formula, space group, case, method, calculated VBM–CBM gap [eV], experiment
zinc-blende ZnS, F-43m, +1% uniaxial strain along [001], PBEsol+U+D3(BJ)-ATM, 2.35, "unstrained ZnS (zincblende, F-43m): band gap = 3.68 eV (300 K)"
BGa3P3Sb, P3m1, -, HISS, 0.00, -